Q: What does r²SCAN+rVV10 give for the reaction O-H* + SiH3(NiPr2) → O-SiH3* + HNiPr2 (first ligand exchange) on dried amorphous SiO2, with strained, exposed Si and 1.4 free OH per nm² (1.45 nm² surface cell) (remark: one patch of a glass that a learned potential made; so low a frequency is only rough)?
A: The lower bound on the transition state's imaginary frequency is 57 cm-1.